- Mg2YFe2 (space group I4/mmm): PBEsol (remark: without LO-TO splitting) maximum zone-center phonon frequency (no LO-TO splitting) 347 1/cm
- Ga2Fe2YC (space group P4/mmm): MACE-MPA-0 (machine-learned potential) shear modulus (VRH average) 79.51 GPa, polycrystalline Young's modulus (Hill) 199.7 GPa, elastic modulus C11 282.9 GPa, elastic modulus C12 86.25 GPa, elastic modulus C13 78.61 GPa, elastic modulus C33 193.9 GPa